Calculated properties

tetragonal Ta2CrOs (P4/mmm, no. 123) was studied in DFT (PBEsol) (remark: without LO-TO splitting), where its ω_max(Γ) equals 283 cm-1.
Within PET-MAD-S 1.6 (machine-learned potential), Cd4S2SeTe (P3m1) (remark: without LO-TO splitting) is found to have an ω_max(Γ) of 290 cm-1.
trigonal Mg2PbZnS4 (P3m1, no. 156) was studied in DFT (PBEsol) (remark: without LO-TO splitting), where its ω_max(Γ) equals 362 cm-1.
TiPd3Au2 (Cmmm) was studied in PET-OMat-S (machine-learned potential) (remark: without LO-TO splitting), where its ω_max(Γ) equals 202 cm-1.
Within DFT (PBEsol), rhombohedral ordered Al0.5Ga0.5N (R-3m, no. 166) (remark: without LO-TO splitting) is found to have an ω_max(Γ) of 683 cm-1.
Within DFT (PBEsol), tetragonal CrIr2Ni9 (P4/mmm, no. 123) (remark: without LO-TO splitting) is found to have an ω_max(Γ) of 282 cm-1.
tetragonal ordered Cd0.5Hg0.5Se0.5Te0.5 (P4/nmm, no. 129) was studied in PET-MAD-S 1.6 (machine-learned potential) (remark: without LO-TO splitting), where its ω_max(Γ) equals 157 cm-1.
cubic Au2CuSn (Fm-3m, no. 225) (at 2 GPa) was studied in r2SCAN meta-GGA (remark: without LO-TO splitting), where its ω_max(Γ) equals 126 cm-1.
tetragonal Ti2InGe (P4/mmm, no. 123) was studied in PET-OMAD-S (machine-learned potential) (remark: without LO-TO splitting), where its ω_max(Γ) equals 271 cm-1.
PtPdAgGa (P4mm) was studied in DFT (PBEsol) (remark: without LO-TO splitting), where its ω_max(Γ) equals 225 cm-1.
Within DFT (PBEsol), trigonal Ag3In2 (P-3m1, no. 164) (remark: without LO-TO splitting) is found to have an ω_max(Γ) of 165 cm-1.
tetragonal Zr2MoC2 (P4/mbm, no. 127) was studied in PET-OMAD-S (machine-learned potential) (remark: without LO-TO splitting), where its ω_max(Γ) equals 577 cm-1.
tetragonal VPd7 (I4/mmm, no. 139) was studied in SevenNet-l3i5 (machine-learned potential) (remark: without LO-TO splitting), where its ω_max(Γ) equals 221 cm-1.
cubic PdCu4Sn (F-43m, no. 216) was studied in MACE-MPA-0 (machine-learned potential) (remark: without LO-TO splitting), where its ω_max(Γ) equals 299 cm-1.
Within PET-MAD-S 1.6 (machine-learned potential), rhombohedral MgSn2Sb2 (R-3m, no. 166) (remark: without LO-TO splitting) is found to have an ω_max(Γ) of 169 cm-1.
trigonal HgMg2S2Se (P3m1, no. 156) was studied in MACE-MPA-0 (machine-learned potential) (remark: without LO-TO splitting), where its ω_max(Γ) equals 324 cm-1.
cubic Ba3InO (Pm-3m, no. 221) was studied in WC (remark: without LO-TO splitting), where its ω_max(Γ) equals 171 cm-1.
monoclinic Ti3Nb2Cr2 (C2/m, no. 12) was studied in DFT (PBEsol) (remark: without LO-TO splitting), where its ω_max(Γ) equals 287 cm-1.
trigonal ordered PbCd0.5Zn0.5Se2 (P3m1, no. 156) was studied in PET-MAD-S 1.6 (machine-learned potential) (remark: without LO-TO splitting), where its ω_max(Γ) equals 195 cm-1.
Within HISS, MgNbCu2 (Fm-3m) (remark: without LO-TO splitting) is found to have an ω_max(Γ) of 301 cm-1.
hexagonal TiFe6Ge4Si2 (P6/mmm, no. 191) was studied in PET-OMat-S (machine-learned potential) (remark: without LO-TO splitting), where its ω_max(Γ) equals 442 cm-1.
hexagonal SrFe2O6 (P63/mcm, no. 193) was studied in DFT (PBEsol) (remark: not the ground state; without LO-TO splitting), where its ω_max(Γ) equals 678 cm-1.
Within r2SCAN meta-GGA, Li2NbVS4 (P-6m2) (remark: without LO-TO splitting) is found to have an ω_max(Γ) of 466 cm-1.
trigonal In2BN3 (P3m1, no. 156) was studied in PET-OMat-S (machine-learned potential) (remark: without LO-TO splitting), where its ω_max(Γ) equals 1201 cm-1.